Simulation summary

Zn_1 on monolayer WSe2, no reaction with the surface by HSE06+D3(BJ)//r2SCAN+rVV10 (remark: the same calculation in r2SCAN+rVV10 missed its lab check) → E_bind vs. free atom (> 0 if bound) 0.43 eV
single Pt adatom on Si(111), with one CH3 on each top Si atom, allowing chemical reaction with the surface by r2SCAN+rVV10 (remark: this method missed its lab check; includes a reaction with the surface) → E_bind vs. free atom (> 0 if bound) 4.12 eV